First-principles data

r2SCAN-L run on RhPd₃As₈(0001) (R3̄, rhombohedral), 6.9-Å-thick slab (remark: doubtful: it includes the strain energy of another functional's geometry) finished: surface formation energy = 1.21 J m⁻²
hybrid DFT (HSE06) run on rubidium hydrosulfide (Cmcm, orthorhombic) finished: unit cell dimension a = 4.980 Å, lattice parameter b = 7.361 Å, lattice parameter c = 8.763 Å, density ρ = 2.451 g/cm3, mean NN distance = 2.005 Å, smallest interatomic separation = 1.342 Å
r2SCAN+SOC run on LaAu₄(001) (I4/mmm, tetragonal), 7.2-Å-thick slab finished: E_vac − E_F = 3.75 eV
DFT (r2SCAN) run on Ca₄Cu (P1̄, triclinic), neutral calcium monovacancy (7-fold site), 30-atom simulation cell, Cu-rich chemical potentials (remark: doubtful: a label or description may not fit the structure that was computed) finished: formation energy = 1.28 eV